Simulation summary

MgCdZn4S6 [Pmm2] / r2SCAN meta-GGA / theoretical band gap: 2.47 eV
tetragonal Rb₂AuH₅ [I4mm, tetragonal], +1.2% biaxial strain in the (001) plane / HSE06 hybrid DFT / perpendicular strain ε⊥ along the (001) normal: -0.981 %
rhombohedral RuCo₃ [R-3m, rhombohedral] / r2SCAN meta-GGA / formation energy: 0.13 eV per atom
PbGe7 [I-42m] / DFT (PBEsol) / C33: 94.22 GPa / C44: 46.45 GPa / Poisson's ratio (Voigt–Reuss–Hill average): 0.238 / longitudinal wave velocity of the polycrystalline aggregate: 4.253 km s⁻¹ / polycrystalline transverse sound velocity: 2.494 km s⁻¹ / elastic-constant Debye temperature TD: 282.3 K
trigonal HfTi₂C₃ [P3m1, trigonal] / GLLB-SC (remark: doubtful) / harmonic mean of the directional hole effective masses: 1.037 mₑ
Mg2AgSb [Fm-3m] / DFT (PBEsol) / lowest ω_opt(Γ) (< 0 if imaginary): 65.55 cm^-1
Cs4TlCl5 [I4] / DFT-LDA / C33: 43.59 GPa / C44: 3.80 GPa / Poisson's ratio (Voigt–Reuss–Hill average): 0.320 / longitudinal wave velocity of the polycrystalline aggregate: 2.735 km s⁻¹ / polycrystalline transverse sound velocity: 1.407 km s⁻¹ / elastic-constant Debye temperature TD: 140.9 K
BaAl2PtAu [I4mm] / DFT (PBEsol) / intrinsic resistivity at 300 K: 26.1 micro-ohm cm
tetragonal LiAgAl₂S₄ [I-4, tetragonal] / HSE06+BSE / real part of the complex refractive index at 589 nm with excitonic effects: 2.341
orthorhombic Nb₁₁Os [Immm, orthorhombic], at 3 GPa / MACE-MPA-0 (machine-learned potential) / V/N: 17.5 A^3/atom
D03 triiron silicide, -2.4% uniaxial strain along [001] / HISS (remark: doubtful; without LO-TO splitting) / highest optical phonon frequency at Γ: 325 cm^-1
monoclinic LuDyO₄ [Cm, monoclinic] / r2SCAN meta-GGA / net magnetic moment μ: 0.83 μB/atom
tetragonal AgCuZnSiSe₄ [I-4, tetragonal] / SCAN0 / V/N: 22.4 A^3/atom
rhombohedral PtN₂O₂ [R-3m, rhombohedral], +4.5% biaxial strain in the (0001) plane, other dimensions held / DFT-LDA (remark: doubtful: it relaxed to a cell whose proportions differ from the given one's by over 8%) / E(ε) − E(0): 43.75 meV atom⁻¹ / mean in-plane stress σ∥ (positive = tensile): 11.51 GPa
Ca3Cd2P4 [C2/m] / PET-OMat-S (machine-learned potential) / formation energy: -0.77 eV per atom
rhombohedral La₂PtAl₃ [R-3m, rhombohedral], at 2 GPa / PET-MAD-S 1.6 (machine-learned potential) (remark: without LO-TO splitting) / highest optical phonon frequency at Γ: 309 cm^-1
CdHgSe2 [Cm] / PET-MAD-S 1.6+D3(BJ) (machine-learned potential) / lowest ω_opt(Γ) (< 0 if imaginary): 22.27 cm^-1
orthorhombic SrAg₂SiS₄ [I222, orthorhombic] / DFT (PBEsol) / V/N: 21.1 A^3/atom
rhombohedral AuBr₃ (gold(III) bromide) [R-3m, rhombohedral] / vdW-DF3-opt2 / mean density of states in a window of roughly ±0.2 eV centred on EF: 0.498 states/eV per atom / ⟨vF⟩: 2.464 10⁵ m/s
tetragonal Pd₂PtSn [P4/mmm, tetragonal] / DFT (PBEsol) (remark: without LO-TO splitting) / highest optical phonon frequency at Γ: 201 cm^-1
rhombohedral ordered Hg₀.₂Zn₀.₈Te [R3m, rhombohedral] / DFT (PBEsol) / elastic-constant Debye temperature TD: 199.2 K
tetragonal CaAuLiGe₂ [I-4m2, tetragonal] / PET-OMat-S (machine-learned potential) / C44: 39.30 GPa / Poisson's ratio (Voigt–Reuss–Hill average): 0.279 / longitudinal wave velocity of the polycrystalline aggregate: 3.985 km s⁻¹ / polycrystalline transverse sound velocity: 2.206 km s⁻¹ / elastic-constant Debye temperature TD: 270.1 K
Ti4SiC2As [P-6m2] / HSE06 hybrid DFT / V/N: 12.9 A^3/atom
trigonal ordered Hg₀.₅Mg₀.₅Se [P3m1, trigonal] / HSE06 hybrid DFT / theoretical band gap: 0.94 eV
tetragonal MgAg₆Al [P4/mmm, tetragonal] / rMS-RPBEl / V/N: 17.1 A^3/atom
orthorhombic SiH₃Br (bromosilane) [Cmc2₁, orthorhombic], at 4 GPa / r²SCAN+D3(BJ) / V/N: 13.5 A^3/atom
orthorhombic LiAuS [Cmcm, orthorhombic] / WC / conduction-band effective mass: 0.39 mₑ
rhombohedral Zr₄CN₃ [R-3m, rhombohedral], at 6 GPa / r²SCAN+SOC / mean density of states in a window of roughly ±0.2 eV centred on EF: 0.289 states/eV per atom
tetragonal MnSnAl [P4₂/mmc, tetragonal], on the lattice of MnGaAl / PBEsol+DMFT / largest lasting magnetic moment of any d shell in the paramagnetic regime: 1.018 μB / largest instantaneous d-shell magnetic moment: 2.069 μB / quasiparticle mass enhancement factor m*/mb: 2.468
tetragonal Hf₅Cu [P4/mmm, tetragonal] / HSE06 hybrid DFT / mean density of states in a window of roughly ±0.2 eV centred on EF: 0.745 states/eV per atom
monoclinic ScAlTa₂O₈ [P2/m, monoclinic] / HSE06 hybrid DFT / theoretical lowest direct bandgap: 3.831 eV
tetragonal Al₃PSb₂ [I-4m2, tetragonal], at 3 GPa / PBEsol+D3 / V/N: 24.9 A^3/atom